DFT results

With LAK + Landauer transport, we obtain for P segregated to the Σ3 (112)[1-10] coherent twin STGB in body-centred cubic W (substituting for W, 8.13 solute atoms per nm²) (remark: the same calculation in r2SCAN missed its lab check on pure metals' clean boundaries; the solute changed the boundary's structure; may not be converged) an additional specific resistance due to the solute of 1.01 fΩ m², an AR of 2.11 fΩ m², an average electron reflection coefficient of 60.7 % and a Landauer–Büttiker conductance per unit area of 0.2874 ×10¹⁵ S/m².
With LAK + Landauer transport, we obtain for Mg at the Σ9 (114)[1-10] symmetric tilt grain boundary in fcc Ir (substituting for Ir, 0.8 solute atoms per nm²) (remark: the same calculation in r2SCAN missed its lab check on pure metals' clean boundaries; a lower structure may exist; may not be converged) an additional specific resistance due to the solute of 0.038 fΩ m², an AR of 0.608 fΩ m², an average electron reflection coefficient of 55.0 % and a Landauer–Büttiker conductance per unit area of 0.9052 ×10¹⁵ S/m².
Calculations on Ta at the interface of a Σ13 (431)[-111] symmetric tilt bicrystal of fcc Cu (substituting for Cu, 1.02 solute atoms per nm²) with PBEsol + Landauer transport (remark: the same calculation in r2SCAN missed its lab check on pure metals' clean boundaries; may not be converged) yield an additional specific resistance due to the solute of 0.189 fΩ m², an AR of 0.330 fΩ m², an average electron reflection coefficient of 27.7 % and a Landauer–Büttiker conductance per unit area of 0.8377 ×10¹⁵ S/m².